crystal; space group; functional; hole effective mass at 10° from the b axis [m0]; hole mass along an axis tilted 10° from [1−11] [m0]; hole mass along an axis tilted 16° from [10−1] [m0]
PaICl6; P-1; r2SCAN+rVV10; 2.8; 5.1; 14